Relaxed structures from a DFT study of Li on Al's site next to Ti on Al's site in AlN (P63mc)

They can include metastable forms, forms that only their symmetry keeps from distorting, and reference structures, such as a clean host or a free molecule. Many lattices were held, and may come from another functional. Learned potentials proposed many of the starting structures, and made any amorphous part.

A supercell with the defect (78 Al, 1 Li, 80 N and 1 Ti atoms, charge -2, net moment 1 μB), relaxed in HSE06:
160
Lattice="-12.4285 0 0 6.2142 -5.3817 9.9579 -1.5536 13.4542 0" pbc="T T T"
Al -12.418 1.805 0
Al -10.871 4.488 0.003
Al -7.782 4.475 0.003
Al -1.543 4.471 0.005
Al -12.423 7.172 0.002
Al -9.326 7.175 0.001
Al -6.239 7.153 0
Al -3.084 7.153 0.002
Al -10.875 9.867 0.004
Al -7.791 9.859 0
Al -1.53 9.857 0.001
N -10.869 -0.894 1.902
N -7.774 -0.893 1.901
N -4.688 -0.873 1.919
N -1.526 -0.874 1.919
N -9.322 1.798 1.902
N -6.222 1.805 1.9
N -3.108 1.799 1.902
N 0.01 1.806 1.906
N -10.871 4.489 1.9
N -7.776 4.482 1.902
N -4.662 4.486 1.898
N -1.547 4.48 1.903
N -9.327 7.174 1.899
N -6.219 7.166 1.899
N -3.102 7.166 1.9
N 0.006 7.172 1.9
N -10.875 9.868 1.901
N -7.777 9.867 1.901
N -4.66 9.857 1.935
N -1.544 9.866 1.902
Al -4.661 11.66 2.428
Al -10.874 0.897 2.491
Al -7.768 0.899 2.488
Al -4.666 0.906 2.491
Al -1.548 0.906 2.491
Al -9.329 3.592 2.509
Al -6.218 3.594 2.49
Al -3.106 3.59 2.488
Al 0.01 3.596 2.51
Al -10.873 6.277 2.523
Al -7.773 6.28 2.495
Al -4.661 6.284 2.491
Al -1.549 6.279 2.495
Al -9.323 8.968 2.496
Al -6.207 8.976 2.474
Al -3.114 8.976 2.475
Al 0.002 8.967 2.497
Al -10.875 11.659 2.493
Al -7.771 11.661 2.489
Al -1.551 11.661 2.491
N -9.321 -1.791 4.393
N -6.218 -1.795 4.39
N -3.109 -1.787 4.368
N 0.004 -1.794 4.392
N -7.765 0.896 4.385
N -4.662 0.906 4.393
N -1.556 0.905 4.388
N 1.554 0.896 4.388
N -9.324 3.589 4.402
N -6.213 3.588 4.386
N -3.11 3.59 4.385
N 0.004 3.592 4.403
N -7.766 6.274 4.377
N -4.661 6.28 4.388
N -1.556 6.275 4.378
N 1.554 6.272 4.411
N -9.326 8.976 4.381
N -6.223 8.963 4.389
N -3.098 8.964 4.391
N 0.005 8.977 4.381
Al -7.766 -0.9 4.981
Al -4.657 -0.899 4.962
Al -1.559 -0.899 4.963
Al 1.553 -0.898 4.984
Al -9.32 1.793 4.983
Al -6.216 1.797 4.981
Al -3.106 1.799 4.979
Al 0 1.795 4.983
Al -7.769 4.493 4.981
Al -4.661 4.489 4.979
Al -1.553 4.493 4.98
Al -9.321 7.178 5.032
Al -6.223 7.172 4.987
Al -3.1 7.173 4.988
Al 0 7.178 5.031
Al -7.773 9.859 4.985
Al -4.662 9.866 4.951
Al -1.548 9.86 4.987
Al 1.554 9.86 4.988
Al 1.554 4.494 5.083
N -6.2 -3.563 6.881
N -3.109 -3.59 6.865
N -0.013 -3.559 6.883
N 3.108 -3.578 6.885
N -7.761 -0.904 6.88
N -4.656 -0.891 6.869
N -1.565 -0.901 6.869
N 1.555 -0.897 6.883
N -6.212 1.791 6.88
N -3.11 1.795 6.879
N -0.02 1.752 6.87
N 3.129 1.751 6.869
N 1.554 4.347 6.942
N -7.748 4.483 6.868
N -4.661 4.479 6.876
N -1.573 4.485 6.868
N -9.204 7.247 6.852
N -6.194 7.167 6.885
N -3.128 7.169 6.885
N -0.116 7.247 6.852
Al -0.023 3.564 7.449
Al 3.131 3.563 7.449
Li 1.553 6.332 7.442
Al -6.205 -1.792 7.465
Al -3.111 -1.803 7.455
Al -0.007 -1.785 7.464
Al 3.109 -1.798 7.469
Al -7.759 0.883 7.473
Al -4.659 0.897 7.465
Al -1.565 0.884 7.467
Al 1.554 0.903 7.464
Al -6.213 3.59 7.47
Al -3.107 3.592 7.47
Al -7.789 6.292 7.463
Al -4.661 6.275 7.47
Al -1.533 6.293 7.462
Al -6.218 8.962 7.456
Al -3.104 8.965 7.455
Al -0.007 8.952 7.462
Al 3.115 8.952 7.463
N -0.129 3.505 9.331
N 3.237 3.504 9.331
N -4.658 -4.486 9.368
N -1.558 -4.482 9.367
N 1.536 -4.446 9.375
N 4.679 -4.446 9.377
N -6.201 -1.788 9.368
N -3.114 -1.802 9.362
N -0.009 -1.78 9.369
N 3.108 -1.787 9.373
N -4.659 0.893 9.363
N -1.577 0.869 9.368
N 1.553 0.898 9.369
N 4.682 0.868 9.372
N -6.19 3.581 9.369
N -3.131 3.584 9.368
N -7.758 6.274 9.379
N -4.661 6.277 9.374
N -1.564 6.276 9.379
N 1.553 6.412 9.518
Ti 1.555 4.563 9.736
Al -3.11 -3.591 9.956
Al -0.008 -3.574 9.953
Al 3.107 -3.589 9.952
Al 1.552 -0.894 9.954
Al -6.215 7.172 9.955
Al -3.108 7.174 9.954
Al -0.018 7.212 9.957
Al 3.125 7.211 9.957
